Simulation summary

r²SCAN+rVV10 run on P₂S₇(100) slab (space group No. 14), terminated by S over S, from the bulk band edges finished: electron affinity = 4.3 eV
HSE run on NaBS₂(112̄0) slab (space group No. 167), terminated by Na (out of Na₂S) over NaS (out of Na₂S) and S, from the bulk band edges finished: electron affinity = 1.5 eV
HSE run on cavoite (CaV₃O₇), (110) slab, terminated by O over V, from the bulk band edges finished: electron affinity = 2.9 eV
r²SCAN+rVV10 run on Y₂Se₂S(011) slab (space group No. 71), terminated by Se over Y, from the bulk band edges finished: electron affinity = 4.5 eV
r²SCAN run on Cu₂ScO₄(101) slab (space group No. 88), terminated by O over ScO, from the bulk band edges finished: electron affinity = 5.0 eV
r²SCAN run on Al₂HfO₅(010) slab (space group No. 63), terminated by 2 O over 2 Al, from the bulk band edges finished: electron affinity = 2.8 eV
HSE run on Ba₂MgAl₂As₄(201̄) slab (space group No. 12), terminated by half a layer of Mg over As, from the bulk band edges finished: electron affinity = 2.7 eV
HSE run on CsCd₄As₃(001) slab (space group No. 123), terminated by half a layer of Cs over As, from the bulk band edges finished: electron affinity = 1.3 eV